DFT results

Co3Al5 [Pm] was studied in PBEsol, where its lattice parameter along the a axis equals 4.273 Å, its length of lattice vector b equals 2.764 Å, its c lattice constant equals 8.771 Å, its theoretical density equals 5.149 g/cm3, its mean nearest-neighbour (NN) spacing equals 2.421 Å and its β (conventional cell) equals 103.9 deg.